crystal	space group	functional	volume [Å^3/atom]
MgCoSi	Pnma	r2SCAN	14
NdPS	Pnma	r2SCAN	22
ordered Ba0.5Ca0.5PdP	P-3m1	r2SCAN	22
Rb2Ti(PO4)2	P-3	r2SCAN	16